Simulation summary

Calculations on thiospinel Ni2CoS4 (+2% biaxial strain in the (100) plane) with PET-MAD-S 1.6 (machine-learned potential) yield an energy relative to the unstrained structure of 7.408 meV atom⁻¹ and an average in-plane stress (tensile positive) of 4.003 GPa.
With PBE+D3, we obtain for trigonal ordered AlTe0.5Se0.25S0.25 [P3m1, No. 156] (+3% biaxial strain in the (0001) plane, other dimensions held) an energy relative to the unstrained structure of 14.40 meV atom⁻¹ and an average in-plane stress (tensile positive) of 2.648 GPa.
Calculations on monoclinic ordered GeS0.5Se0.25Te0.25 [Pm, No. 6] (-2% biaxial strain in the (001) plane) with rev-vdW-DF2 (remark: doubtful) yield an energy relative to the unstrained structure of 6.616 meV atom⁻¹.
With WC, we obtain for trigonal ordered In0.5Ga0.5Sb [P3m1, No. 156] (+2% biaxial strain in the (0001) plane) an energy relative to the unstrained structure of 7.372 meV atom⁻¹ and an average in-plane stress (tensile positive) of 1.748 GPa.
Calculations on monoclinic ordered Sn0.5Ge0.5Te [Pm, No. 6] (+3% biaxial strain in the (001) plane) with PBE yield an energy relative to the unstrained structure of 12.65 meV atom⁻¹ and an average in-plane stress (tensile positive) of 1.994 GPa.
With MACE-MPA-0 (machine-learned potential), we obtain for trigonal AlIn2As3 [P3m1, No. 156] (-2.4% uniaxial strain along [11-20]) an energy relative to the unstrained structure of 3.247 meV atom⁻¹ and a tension-positive uniaxial stress of -1.599 GPa.
With PBE, we obtain for Cu2CdSn [P-6m2] (+1.2% biaxial strain in the (11-20) plane) (remark: doubtful) an energy relative to the unstrained structure of 0.800 meV atom⁻¹.
With MACE-MPA-0 (machine-learned potential), we obtain for tetragonal ordered Ba0.5Ca0.5Hf0.5Ti0.5O3 [I-4, No. 82] (-3% biaxial strain in the (001) plane) an energy relative to the unstrained structure of 21.83 meV atom⁻¹ and an average in-plane stress (tensile positive) of -9.116 GPa.
Calculations on monoclinic Ir3Mn3La2Ge4 [P2/m, No. 10] (+0.75% biaxial strain in the (001) plane) with PBEsol (remark: doubtful) yield an energy relative to the unstrained structure of 1.545 meV atom⁻¹.
With GFN1-xTB (tight binding), we obtain for trigonal AlB5N6 [P3m1, No. 156] (-1% uniaxial strain along [1-100]) an energy relative to the unstrained structure of 1.328 meV atom⁻¹ and a tension-positive uniaxial stress of -6.340 GPa.
Calculations on monoclinic Al8ZrBa [C2/m, No. 12] (+3.6% uniaxial strain along [010]) with PBEsol (remark: doubtful) yield an energy relative to the unstrained structure of 4.606 meV atom⁻¹.
Calculations on rock-salt ScSe [Fm-3m] (+2.4% uniaxial strain along [111]) with MACE-MPA-0 (machine-learned potential) yield an energy relative to the unstrained structure of 2.006 meV atom⁻¹ and a tension-positive uniaxial stress of 1.319 GPa.
Calculations on orthorhombic Ti3Ba4O10 [Cmce, No. 64] (-2.25% uniaxial strain along [010]) with PBEsol yield an energy relative to the unstrained structure of 5.024 meV atom⁻¹ and a tension-positive uniaxial stress of -5.311 GPa.
With SevenNet-l3i5+D3(BJ) (machine-learned potential), we obtain for monoclinic titanium orthosilicate (TiSiO4) [P2, No. 3] (-0.8% uniaxial strain along [010]) an energy relative to the unstrained structure of 0.088 meV atom⁻¹ and a tension-positive uniaxial stress of -0.254 GPa.
With GFN1-xTB (tight binding), we obtain for orthorhombic ordered Sn0.2Si0.3Ge0.5 [Imm2, No. 44] (+3% uniaxial strain along [010]) an energy relative to the unstrained structure of 5.904 meV atom⁻¹ and a tension-positive uniaxial stress of 2.516 GPa.
Calculations on monoclinic ordered CdS0.5Se0.5 [C2/m, No. 12] (+1.5% biaxial strain in the (100) plane) with PET-OMat-S (machine-learned potential) yield an energy relative to the unstrained structure of 2.723 meV atom⁻¹ and an average in-plane stress (tensile positive) of 1.266 GPa.